## single Sc atom on unsupported 1H-phase MoSe<sub>2</sub> monolayer with one Mo atom removed
RPBE on r²SCAN+rVV10 geometries results
remark: the same calculation in r2SCAN+rVV10 missed its lab check
E<sub>ads</sub> at the most favorable site, referenced to the isolated atom, positive for binding: 9.17 eV
energy at the most stable site relative to an adatom on the pristine sheet: -7.87 eV

## Al(CH<sub>3</sub>)<sub>2</sub>F(ads) → Al(CH<sub>3</sub>)F(ads) + CH<sub>3</sub>(ads) on Mo(111)
r²SCAN+rVV10//rev-vdW-DF2 results
remark: this method puts whole depositions too far uphill
ΔE<sub>r</sub> (each adsorbed species calculated separately): 0.13 eV

## amorphous Ga-Zn mixed oxide with a molar Ga-to-Zn ratio of 1:1, O atom (bonded to 1 Ga and 3 Zn; 4.00 Å from the defect) at an O vacancy (charge 0; the missing O was bonded to 2 Ga and 1 Zn; nearest metals Zn at 1.6 Å, Ga at 1.6 Å, Ga at 2.7 Å, Zn at 3.7 Å and Ga at 3.7 Å)
DFT-r2SCAN results
remark: not checked against measurements; a learned potential made the glass; with the core hole its sign may differ
initial-state oxygen 1s core-electron binding energy minus its mean value in the film without defects: 0.12 eV
O 1s BE shift (initial state only, same atom, defective minus pristine): -0.05 eV

## wurtzite-structure BeO with 41.7% of its cation sites occupied by Zn, unstressed single-domain crystal, disorder represented by a single Be<sub>28</sub>Zn<sub>20</sub>O<sub>48</sub> quasirandom cell
DFT (LDA) results
remark: not checked against measurements
effective piezoelectric coefficient d33,f of a clamped film along c: 2.58 pm/V

## (110)-cut slab of B1-MgO (Fm-3m) with 10 cationic layers and vacuum on both sides, 2×2 in-plane cell, uptake of 3 H<sub>2</sub>O per face per 50 Å²
r²SCAN+rVV10 results
remark: not checked against measurements; sensitive to the arrangement of H
magnitude of the vacuum-level offset between the two faces: 0.14 eV
ΔIP vs. bare film (bulk VBM reference, mean of both surfaces): -0.06 eV

## gas-phase dissociative electron attachment e⁻ + MoCp2Me2 → MoCp2Me + CH3⁻
ωB97M-V//ωB97X-D3(BJ) results
remark: not checked against measurements
thermodynamic threshold energy at 0 K: 1.76 eV

## Ge-I, Al<sub>Ge</sub>–N<sub>Ge</sub> center, at the measured lattice, charge 0, atom: N with 1 Al at 2.01 Å and 3 Ge at 2.11 to 2.12 Å, part of the defect
HSE06 ΔSCF on r²SCAN geometries results
remark: such values missed their lab check; one k-point can split like atoms by about 0.3 eV; less sure, as charge may have moved towards the hole
N 1s core-level shift with respect to N_Ge in the -1 charge state: 1.37 eV

## amorphous oxide with a metal composition of In:Ga:Zn = 10:1:1, O atom (bonded to 4 In; to 3 In without the defect; 2.85 Å from the defect) at an O vacancy holding two H (charge 0; as two H on metals; the missing O was bonded to 3 In and 1 Zn; nearest metals In at 2.1 Å, In at 2.2 Å, Zn at 2.3 Å, In at 3.1 Å and In at 3.2 Å)
LAK on r²SCAN geometries results
remark: such values missed their lab check; a learned potential made the glass; the sign means little, as η is near 1
¹⁷O quadrupole coupling C_Q (eQV_zz/h): 1.85 MHz

## HCl-exposed hydroxylated wurtzite ZnO(0001) surface (initially 5.6 bridging OH per nm², 0.9 HCl per nm² adsorbed), reaction HCl(g) → HCl(surface, split or whole), 1.08 nm² slab cell
r²SCAN+rVV10 results
remark: not checked against measurements; a rebuilt layer, which a real surface needn't reach; the polar slab has an unscreened field
mean reaction energy between zero coverage and this coverage: -2.42 eV

## wurtzite GaN doped with Zn on 18.8% of cation sites and charge-compensated by vacancies on 6.25% of the N sites, unstressed single-domain crystal, disorder represented by a single Ga<sub>39</sub>Zn<sub>9</sub>N<sub>45</sub> quasirandom cell
r²SCAN+rVV10 results
remark: not checked against measurements
elastic stiffness coefficient c11 (Voigt notation): 290 GPa
elastic stiffness coefficient c12 (Voigt notation): 117 GPa
elastic stiffness coefficient c13 (Voigt notation): 91 GPa
elastic stiffness coefficient c33 (Voigt notation): 315 GPa
elastic stiffness coefficient c44 (Voigt notation): 73 GPa

## pristine (100) surface of TiN, reaction WOCl4 → WOCl3* + Cl*, in-plane cell area 1.16 nm²
rev-vdW-DF2//r²SCAN+rVV10 results
remark: not checked against measurements
energy of the adsorbed products relative to the separated reactants: -4.43 eV

## gas-phase reaction TiHBr3 → TiBr2 + HBr
PBE0-D3(BJ) results
remark: not checked against measurements
heat of reaction at 298 K (ΔH, negative if exothermic): 204.1 kJ mol⁻¹
ΔS of reaction at T = 298 K and p = 1 bar: 153 J/(mol K)